Na₃BiO(OH)₄·2H₂O (space group P1̄) was studied in r2SCAN+rVV10 (remark: without LO-TO splitting), where its highest phonon wavenumber at q = 0 (without LO–TO splitting) equals 3762 cm^-1.

Within r2SCAN+U, FeAs₂O₆ (space group P3̄1m) is found to have a maximum local moment m_max of 3.55 μB, a μ_0M_s of 0.00 T and an energy gain of the FM state over the most stable alternative spin configuration of -4 meV per magnetic atom.